Crystal, Symmetry, System, Functional, Result, experiment
Na3InCl4, R3m, no spin, r2SCAN, density 2.66 g/cm³, -
germanium disulphide (GeS2), Ibam, -, r2SCAN+rVV10, density 2.94 g/cm³; energy above competing phases 39 meV/atom; cohesive energy 3.77 eV/atom, "GeS2 (orthorhombic, Fdd2): density = 2.94 g/cm³ (287 K); GeS2 (phase not stated): cohesive energy = 3.63 eV per atom (heats of formation)"
potassium lithium arsenide (KLi2As), Pmmn, -, r2SCAN, density 2.28 g/cm³; energy above competing phases -11 meV/atom; cohesive energy 2.44 eV/atom, -
Au3AsSe3, R3c, -, r2SCAN+rVV10, density 9.19 g/cm³; energy above competing phases 41 meV/atom; cohesive energy 3.27 eV/atom, -